First-principles data

hexagonal Hf₄ZnC₃ (P6₃/mmc, hexagonal) by r²SCAN -> density of states within about 0.4 eV of the Fermi energy 0.277 states/eV per atom
9R-BaRuO₃ (R3̄m, rhombohedral) by PBEsol -> density of states within about 0.4 eV of the Fermi energy 0.591 states/eV per atom